{"formula": "NaO2Br", "sg": "P21/c, monoclinic", "case": "(010) surface plane, 17.0 Å film", "xc": "HISS", "computed bandgap [eV]": 4.49}
{"formula": "SrBaSi", "sg": "Pnma, orthorhombic", "case": "(100) surface plane, 8.4 Å film", "xc": "r2SCAN meta-GGA", "E_vac − E_CBM [eV]": 1.62}
{"formula": "Pb7Se6Te", "sg": "C2/m, monoclinic", "xc": "HSE06 hybrid DFT", "unit cell dimension a [Å]": 13.91, "lattice constant b [Å]": 6.233, "cell parameter along the c axis [Å]": 9.834, "calculated density [g cm⁻³]": 8.075, "mean distance to the closest neighbouring atom [Å]": 3.065, "conventional-cell β [degrees]": 98.13}
{"formula": "Nb2FeB2", "sg": "P4/mbm", "xc": "PBEsol+DMFT", "maximum dynamically screened moment of a d shell in the paramagnetic state [Bohr magnetons]": 1.485, "largest instantaneous d-shell magnetic moment [Bohr magnetons]": 2.124}
{"formula": "Sr3InAlSi2", "sg": "Imm2", "case": "(010) surface, 7.2 Å film", "xc": "HSE12s", "computed bandgap [eV]": 0.00}
{"formula": "RhScLiSb", "sg": "F-43m, cubic", "case": "neutral antimony vacancy, 64-atom cell", "xc": "N12-SX", "remark": "doubtful", "net spin magnetization integrated over the cell [Bohr magnetons]": 5}
{"formula": "CdCaCu4Si2Te8", "sg": "Amm2, orthorhombic", "xc": "GAM", "remark": "doubtful: it includes the strain energy of another functional's geometry", "formation energy [eV/atom]": -0.15}
{"formula": "A15 AuTa3", "case": "substitutional platinum on the tantalum site, 1 in 24", "xc": "r2SCAN+rVV10", "electronic density of states near the Fermi level (within about 0.4 eV) [states/eV per atom]": 0.924}
{"formula": "SnGaAlMgAs4", "sg": "I-4, tetragonal", "xc": "r2SCAN meta-GGA", "S-wave velocity of the polycrystalline material [km/s]": 2.740, "Debye temperature from elastic constants [K]": 310.3}
{"formula": "Y2CI2", "sg": "P-3m1", "case": "sheet, 2 layers", "xc": "r2SCAN+D3(BJ)", "CBM effective mass [m_0]": 0.36}
{"formula": "Ga2Sc4CN", "sg": "P-3m1, trigonal", "case": "neutral nitrogen vacancy, 32-atom cell, from the pure elements", "xc": "PET-OMAD-S (machine-learned potential)", "ΔEf [eV]": 4.84}
{"formula": "Sn3In4O12", "sg": "P1, triclinic", "case": "substitutional magnesium on the indium site (site 3 of 4), 1 in 8", "xc": "DFT (PBEsol)", "substitutional energy [eV]": -0.18}
{"formula": "Al5Cu2", "sg": "I4/mmm, tetragonal", "xc": "r2SCAN meta-GGA", "electronic density of states near the Fermi level (within about 0.2 eV) [states/eV per atom]": 0.346}
{"formula": "Cu2GaAlS2Se2", "sg": "C2", "case": "Cl substituting for S, 12.5% Cl", "xc": "DFT (PBEsol)", "net spin magnetization integrated over the cell [Bohr magnetons]": 0.926, "largest on-site spin moment [Bohr magnetons]": 0.217}
{"formula": "Cu2CaGe", "sg": "P63/mmc, hexagonal", "case": "(10-10) surface plane, 7.1 Å film", "xc": "r2SCAN meta-GGA", "mean distance to the closest neighbouring atom [Å]": 2.521, "height difference between the highest and lowest nuclei in the film [Å]": 5.556, "closest atom–atom distance [Å]": 2.346}
{"formula": "Cu2AuMg", "sg": "I4/mmm, tetragonal", "xc": "WC", "electronic density of states near the Fermi level (within about 0.4 eV) [states/eV per atom]": 0.300}
{"formula": "fluorite-type radium difluoride", "case": "(110) surface plane, 4.5 Å film", "xc": "HSE06 hybrid DFT", "E_vac − E_CBM [eV]": 0.89}
{"formula": "Pt3Fe2Mo", "sg": "P4/mmm, tetragonal", "xc": "HSEsol", "computed bandgap [eV]": 0.00}
{"formula": "Ca6AuSb2", "sg": "P-62m", "case": "(10-10) surface, 14.2 Å film", "xc": "PET-OMat-S (machine-learned potential)", "surface energy per unit area [J/m²]": 0.43}
{"formula": "Sc6SnGeS4", "sg": "C2/m", "xc": "HSE06 hybrid DFT", "remark": "doubtful: it includes the strain energy of another functional's geometry", "formation energy [eV/atom]": -1.58}
{"formula": "yavapaiite-type ZrBaP2O8", "case": "substitutional sulfur on the oxygen site (site 2 of 3), 1 in 32", "xc": "DFT-LDA", "computed maximum gap around the Fermi energy [eV]": 3.511, "computed gap between the highest occupied and lowest unoccupied levels [eV]": 3.511}
{"formula": "InLa2Ge", "sg": "Amm2, orthorhombic", "case": "neutral lanthanum vacancy (next to 4 Ge and 3 In), 28-atom cell, from the pure elements", "xc": "vdW-DF-C09", "remark": "doubtful: it includes the strain energy of another functional's geometry", "ΔEf [eV]": 3.27}
{"formula": "PdTiZr2Te8", "sg": "Pm, monoclinic", "case": "2D form, 1 layer", "xc": "r2SCAN meta-GGA", "vacuum work function [eV]": 4.77}
{"formula": "FePt3", "sg": "P4/mmm", "case": "Ag substituting for Pt (site 1 of 2), 1 in 24", "xc": "r2SCAN meta-GGA", "substitutional energy [eV]": 0.84}
{"formula": "Al4CuRu", "case": "(100)-cut slab, about 12 Å thick", "xc": "HISS", "vacuum work function [eV]": 4.33}
{"formula": "Ru12W", "sg": "Im-3, cubic", "case": "(001) surface plane, 10.7 Å film", "xc": "r2SCAN+SOC", "remark": "doubtful: it includes the strain energy of another functional's geometry", "surface energy per unit area [J/m²]": 2.86}
{"formula": "InCuTiMg", "sg": "P4mm, tetragonal", "xc": "PET-OMat-S (machine-learned potential)", "mean atomic volume [A^3/atom]": 17.9}
{"formula": "W2Mo2S2Te5Se", "sg": "Cm", "xc": "r2SCAN+D3(BJ)", "mean atomic volume [A^3/atom]": 23.5}
{"formula": "Cu6TiGeSe8", "sg": "I-4m2, tetragonal", "case": "neutral copper on the selenium site (next to 3 Cu and 1 Ge), 32-atom cell, from the pure elements", "xc": "HSE06 hybrid DFT", "remark": "doubtful: it includes the strain energy of another functional's geometry", "ΔEf [eV]": 1.75}
{"formula": "Mg2Cd3S5", "sg": "R3m", "xc": "r2SCAN meta-GGA", "computed maximum gap around the Fermi energy [eV]": 2.154, "computed gap between the highest occupied and lowest unoccupied levels [eV]": 2.154}
{"formula": "SrB2F8", "sg": "C2/m, monoclinic", "case": "substitutional aluminum on the boron site, 1 in 8", "xc": "DFT-LDA", "remark": "doubtful: it includes the strain energy of another functional's geometry", "substitutional energy [eV]": -1.44}
{"formula": "CoWGe", "sg": "P-62m, hexagonal", "case": "(10-10) surface plane, 20.7 Å film", "xc": "r2SCAN+rVV10", "net magnetization [Bohr magnetons per atom]": 0.52}